Calculated properties

Crystal  Case  Functional  Remark  net N growth per cycle at 200 °C [atoms/nm²]  net Ti growth per cycle at 200 °C [atoms/nm²]  net N growth per cycle at 300 °C [atoms/nm²]  net Ti growth per cycle at 300 °C [atoms/nm²]
thermal ALD of TiN on N/Ti-terminated TiN(100) from Ti(N(CH3)2)3Cp, then (CH3)3CNH2  doses: 10 Pa for 2 s then 100 Pa for 10 s, with 5 s purges  a mean-field microkinetic model on rev-vdW-DF2 (worse than guessing on published processes)  this model missed its lab check; the model lacks some of a nitride's states, so a lack of growth may be false; growth from the precursor alone may be false; the model has no sink for the precursor's carbon, so any that stays limits growth; no growth of TiN, with solid C favoured; that may be false, as this functional puts deposition too far uphill  0.00  0.00  0.028  0.028